Calculated properties

r²SCAN gives interstitial Ru in wurtzite GaN (space group P63mc) (charge +2) (remark: such values missed their lab check, which had only other elements) a Ga 2p core-electron binding energy shift ΔCEBE referenced to defect-free bulk (initial-state model, mean of 3 atoms at a distance of 2.3 Å from the defect centre) of 1.49 eV, a Ga 2p core-electron binding energy shift ΔCEBE referenced to defect-free bulk (initial-state model, mean of 3 atoms at a distance of 2.7 Å from the defect centre) of 0.90 eV and a Ga 2p core-electron binding energy shift ΔCEBE referenced to defect-free bulk (initial-state model, mean of 3 atoms at a distance of 3.8 Å from the defect centre) of 0.71 eV.

r²SCAN predicts that gallium-site germanium in beta-Ga₂O₃ (space group C2/m, monoclinic) (charge +1, on the Ga site with 4 O at 1.84 to 1.87 Å) (remark: such values missed their lab check, which had only other elements) has a Ga 2p binding energy shift relative to defect-free bulk in the initial-state approximation (single atom 3.0 Å from the defect centre) of 0.51 eV, a Ga 2p binding energy shift relative to defect-free bulk in the initial-state approximation (single atom 3.1 Å from the defect centre) of 0.51 eV, a gallium 2p initial-state core-level shift (CLS) in binding energy with respect to the pristine crystal, for the one atom with the lower value among 2 inequivalent types 3.3 Å from the center of the defect of 0.36 eV, an initial-state ΔE_B(Ga 2p) w.r.t. perfect crystal (avg. of 2 atoms at r = 3.3 Å from defect center, higher-valued of 2 site types at this r) of 0.42 eV and a Ga 2p core-electron binding energy shift ΔCEBE referenced to defect-free bulk (initial-state model, mean of 2 atoms at a distance of 3.4 Å from the defect centre) of 0.43 eV.